Formula & Space group & Method & Field gradient Vzz (Mo) [×10²¹ V/m²] & Field gradient's asymmetry (Mo) & Quadrupole coupling size (Mo) [MHz] & Highest NQR line (Mo) [MHz] & Field gradient Vzz (Cr) [×10²¹ V/m²] & Field gradient's asymmetry (Cr) \\
\hline
MoCrAl$_{2}$B$_{2}$ & #38 & r2SCAN & 1.85 & 0.99 & 0.983 & 0.260 & -2.02 & 0.04 \\